DFT results

formula & symmetry & system & theory & remark & result & observed \\
\hline
ordered Zr0.5Ti0.5FeH & Amm2 & (010) slab, film 6.0 angstroms in thickness & PBE & - & specific surface energy 1.51 J m-2 & - \\
ZrO2 & P42/nmc & (100) surface, 3.6 Å film & vdW-DF-cx & - & ionization energy 6.36 eV & - \\
tetragonal GeO2 & - & (110) slab, film 12.5 angstroms in thickness & MACE-MPA-0 (machine-learned potential) & - & specific surface energy 0.92 J m-2 & - \\
magnesium sulfide (MgS2) & R-3m & (11-20) slab, film 21.9 angstroms in thickness & LDA & - & EA 4.28 eV & - \\
1T-SnSe2 & P-3m1 & freestanding sheet, 2-layer-thick film & PBE+D3(BJ) & - & EA 5.31 eV & SnSe2 (P-3m1): electron affinity = 5.18 eV (n-type) \\
hafnium vanadium carbide (Hf2VC3) & Immm & - & optB88-vdW & doubtful: it includes the strain energy of another functional's geometry & excess enthalpy over a mechanical mixture of Fm-3m HfC and Fm-3m VC 108 meV/atom & - \\
manganite (HMnO2) & - & Vac_H (q = 0), pure-element reservoirs, 32-atom supercell & r2SCAN+rVV10 & doubtful: it includes the strain energy of another functional's geometry & ΔEf 1.58 eV & - \\
ZrHfN2 & P4/mmm & - & PW91 & - & density of electronic states g(E) within roughly 0.2 eV on either side of the Fermi level 0.301 states/eV per atom; Fermi velocity averaged over the Fermi surface 10.44 10⁵ m/s & - \\